Compound; System; Functional; Remark; Initial-state contribution to the In 1s binding energy shift from the average over In atoms in the defect-free film [eV]; In 1s binding energy shift without final-state effects, relative to the same atom in the absence of the defect [eV]
amorphous indium zinc oxide with an atomic In:Zn ratio of 1:3; "In atom (bonded to 6 O; 3.68 Å from the defect) at an O vacancy holding one H (charge +1; as H on metal; the missing O was bonded to 2 In and 2 Zn; nearest metals Zn at 1.8 Å, In at 2.2 Å, In at 2.4 Å, Zn at 2.6 Å and Zn at 3.0 Å)"; DFT-r2SCAN; "not checked against measurements; a learned potential made the glass; without the cell's charged background, about 0.2 eV higher per unit of positive charge; with the core hole its sign may differ"; 0.32; -0.03
InGaZnO₄ in the amorphous phase; "In atom (neighbours O at 2.12, 2.19, 2.20, 2.21 and 2.26 Å; H at 2.06 Å; nearest metal In at 3.22 Å; 2.06 Å from the defect) at interstitial H (charge -1; as H on metal; nearest metals In at 2.1 Å, In at 2.1 Å, Zn at 2.7 Å, Ga at 2.7 Å and In at 2.7 Å)"; DFT-r2SCAN; "not checked against measurements; a learned potential made the glass; usually not the lowest form at this charge; without the cell's charged background, about 0.2 eV higher per unit of positive charge; with the core hole its sign may differ"; 0.25; -0.27
amorphous In-Ga-Zn-O (In:Ga:Zn = 4:2:3); "In atom (bonded to 5 O; to 6 O without the defect; 2.49 Å from the defect) at an O vacancy holding one H (charge -1; as H on metal; the missing O was bonded to 1 In, 1 Ga and 2 Zn; nearest metals Ga at 1.7 Å, Zn at 2.1 Å, In at 2.5 Å, Zn at 2.9 Å and Zn at 3.5 Å)"; DFT-r2SCAN; "not checked against measurements; a learned potential made the glass; it may ionize in a larger cell; metals trap two of the electrons, and in HSE06 such forms are almost never as stable as charge +1; without the cell's charged background, about 0.2 eV higher per unit of positive charge; with the core hole its sign may differ"; 0.11; 0.19
amorphous In-Ga oxide (In:Ga = 3:1); "In atom (bonded to 5 O and 1 H; to 6 O without the defect; 1.74 Å from the defect) at interstitial H (charge -1; as H on metal; nearest metals Ga at 1.7 Å, In at 1.7 Å, Ga at 2.6 Å, In at 2.9 Å and In at 3.4 Å)"; DFT-r2SCAN; "not checked against measurements; a learned potential made the glass; usually not the lowest form at this charge; includes a lasting rearrangement of the glass; without the cell's charged background, about 0.2 eV higher per unit of positive charge; with the core hole its sign may differ"; 0.07; -0.13